TiGeO<sub>4</sub> (space group #113)
functional: r2SCAN
electron effective mass m*: 1.50 m_0

RbCsPtI<sub>6</sub> (space group #216)
functional: PBE
electron effective mass m*: 0.32 m_0